Simulation summary

[r²SCAN] Hf4GaSb in P4/mcc: lightness in the CIE L*a*b* color space = 74, colour parameter a* = 1, CIELAB yellow-blue coordinate b* = 0.00, CIELAB chroma = 1
[r²SCAN+rVV10] orthorhombic Sr3YSe4 in Cmmm: lightness in the CIE L*a*b* color space = 36, colour parameter a* = -3, CIELAB yellow-blue coordinate b* = -13, CIELAB chroma = 14
[r²SCAN] rhombohedral Ca3Zn2Al7 in R-3m: lightness in the CIE L*a*b* color space = 84, colour parameter a* = -1, CIELAB yellow-blue coordinate b* = 1, CIELAB chroma = 1
[r²SCAN] tetragonal Hf2IrAu in P4/mmm: lightness in the CIE L*a*b* color space = 76, colour parameter a* = 4, CIELAB yellow-blue coordinate b* = 23, CIELAB chroma = 24
[r²SCAN] Sc4Ni13C4 in Cmmm: lightness in the CIE L*a*b* color space = 78, colour parameter a* = 2, CIELAB yellow-blue coordinate b* = 4, CIELAB chroma = 4
[r²SCAN] hexagonal PrNi4B in P6/mmm: lightness in the CIE L*a*b* color space = 82, colour parameter a* = 0.00, CIELAB yellow-blue coordinate b* = 5, CIELAB chroma = 5
[r²SCAN] tetragonal Ti4Rh3Ir in P4/mmm: lightness in the CIE L*a*b* color space = 76, colour parameter a* = 2, CIELAB yellow-blue coordinate b* = 0.00, CIELAB chroma = 2
[r²SCAN] tetragonal ScMgCu4In2 in P4/mmm: lightness in the CIE L*a*b* color space = 82, colour parameter a* = -1, CIELAB yellow-blue coordinate b* = 11, CIELAB chroma = 12
[r²SCAN] Ba3In3Al2 in Cmcm: lightness in the CIE L*a*b* color space = 79, colour parameter a* = 0.00, CIELAB yellow-blue coordinate b* = -3, CIELAB chroma = 3
[r²SCAN] GaAl2 in Pnma: lightness in the CIE L*a*b* color space = 96, colour parameter a* = 0.00, CIELAB yellow-blue coordinate b* = -1, CIELAB chroma = 1
[r²SCAN] tetragonal Ti4CrIn3 in P4/mmm: lightness in the CIE L*a*b* color space = 76, colour parameter a* = 0.00, CIELAB yellow-blue coordinate b* = 2, CIELAB chroma = 2
[r²SCAN+rVV10] monoclinic La4IrAsS2 in P2/m: lightness in the CIE L*a*b* color space = 64, colour parameter a* = -2, CIELAB yellow-blue coordinate b* = -4, CIELAB chroma = 4
[r²SCAN] orthorhombic LuZn3 in Pnma: lightness in the CIE L*a*b* color space = 80, colour parameter a* = 2, CIELAB yellow-blue coordinate b* = 0.00, CIELAB chroma = 2
[r²SCAN] rhombohedral Sc8CP3Se3 in R-3m: lightness in the CIE L*a*b* color space = 58, colour parameter a* = 0.00, CIELAB yellow-blue coordinate b* = -11, CIELAB chroma = 11
[r²SCAN] monoclinic Sc2Hf3TaN6 in C2/m: lightness in the CIE L*a*b* color space = 94, colour parameter a* = -3, CIELAB yellow-blue coordinate b* = 12, CIELAB chroma = 12
[r²SCAN] monoclinic Y4Ga2Sn5 in P2/m: lightness in the CIE L*a*b* color space = 80, colour parameter a* = 0.00, CIELAB yellow-blue coordinate b* = 0.00, CIELAB chroma = 1